DFT-PBEsol run on cubic ordered Mg0.5Zn0.5Al2O4 (space group F-43m, No. 216), neutral interstitial H atom (H_i), calculated in a cell of 28 atoms finished: max. displacement of host atoms = 0.049 Å